Simulation summary

According to PBEsol (partly with r2SCAN force constants) + T-matrix and Boltzmann transport, Cl on C's site in 4H-SiC (P63mc) (4H polytype, hexagonal (h) C site, charge +3, no free-carrier scattering, 1e20 defects/cm³, 300 K, relaxation-time approximation) (remark: the same calculation in r2SCAN missed its lab check on dopants that give free carriers; the defect's scattering is probably a little low; from a small supercell, whose images affect the defect strongly) has a phonon frequency at 50% cumulative lattice thermal conductivity of 3.1 THz and a MFP at the 50% point of the phonon thermal conductivity accumulation function of 1400 nm.

At the HSE06 (partly with r2SCAN force constants) + T-matrix and Boltzmann transport level, an Ag interstitial in Si (defects of charge +1 at 1×10²⁰ cm⁻³, 300 K, single-mode relaxation time approximation, no scattering by free electrons or holes) (remark: the same calculation in r2SCAN missed its lab check on dopants that give free carriers) shows a phonon frequency at 50% cumulative lattice thermal conductivity of 2.6 THz and a MFP at the 50% point of the phonon thermal conductivity accumulation function of 210 nm.